Simulation summary

With vdW-DF2, we obtain for a (110) slab of CoNiZn2 in #225 (4.0 Å film) a magnetization M of 0.26 μB/atom.

With DFT-HSE06, we obtain for a neutral zinc-on-zirconium antisite defect (ZnZr) in Zr2Zn3 in #127 (30-atom cell) an electronic density of states near the Fermi level (within about 0.4 eV) of 0.414 states/eV per atom.

Calculations on IrRuRh3Pt2 in #8 with DFT-PBEsol yield a bulk elastic modulus of 314 GPa.

With DFT-PBEsol, we obtain for a (001) slab of AgCu2Al in #59 (14.0 Å film) a vacuum work function of 4.39 eV.

With PET-OMat-S (machine-learned potential), we obtain for the neutral scandium vacancy (VSc) (8-fold site) in Sc4PdAg3 in #123 (32-atom cell, from the pure elements) an energy of formation of 1.68 eV.

Calculations on a two-dimensional (2D) nanosheet of Pb2SBr2 in #63 (1 layer) with DFT-HSE06 yield a calculated E_g (direct) of 2.869 eV.

With PBEsol+D3(BJ), we obtain for KZnAsO4 in C2 a calculated energy band gap of 3.32 eV.

With DFT-PBEsol, we obtain for Ni2AgIn in P-3m1 a bulk elastic modulus of 124 GPa.